Calculated properties

Au32SeS15 (P-43m), (221) surface
functional: r2SCAN
remark: perhaps lowered by a distortion
specific surface energy: 0.52 J m⁻²

monoclinic HgLi$_2$Se$_4$Sn (Pc), (011) surface plane
functional: r2SCAN+rVV10
specific surface energy: 0.34 J m⁻²

orthorhombic NdNiRu (Imma), (013) surface plane
functional: r2SCAN
specific surface energy: 1.56 J m⁻²

orthorhombic FeGeTa (Pnma), (101) surface plane, spin-unpolarized
functional: PBEsol
specific surface energy: 2.36 J m⁻²

monoclinic Ag$_2$SSnTe$_2$ (Cc), (110) surface plane
functional: r2SCAN
specific surface energy: 0.25 J m⁻²

orthorhombic Pd$_2$Tl (Pnma), (101) surface plane
functional: r2SCAN
specific surface energy: 0.99 J m⁻²

cubic BiGa$_{15}$N$_{16}$ (Im$\bar{3}$m), (110) surface plane
functional: r2SCAN
remark: perhaps lowered by a distortion
specific surface energy: 1.45 J m⁻²

rhombohedral Mg$_3$MnNi$_3$O$_8$ (R$\bar{3}$m), (11$\bar{2}$3) surface plane
functional: r2SCAN+U
remark: may be polar
specific surface energy: 1.92 J m⁻²

MgZr3 (Pm-3m), (211) surface
functional: r2SCAN
specific surface energy: 1.70 J m⁻²

galena (lead monosulfide), (210) surface plane
functional: r2SCAN+rVV10
specific surface energy: 0.44 J m⁻²

orthorhombic strontium metaplumbate, (010) surface plane
functional: r2SCAN+rVV10
specific surface energy: 1.22 J m⁻²

PtO2 (P63mc), (10-13) surface
functional: r2SCAN+rVV10
remark: may be polar
specific surface energy: 1.73 J m⁻²